{"compound": "bare AlAs(110)", "system": "reaction InCl(g) → InCl* (adsorption of a growth species), 1.36 nm² supercell", "method": "r2SCAN+rVV10", "shortest bond from the adsorbed In to the surface's As [Å]": 2.83, "shortest bond from the adsorbed In to the surface's Al [Å]": 2.95, "shortest bond from the adsorbed Cl to the surface's Al [Å]": 2.24}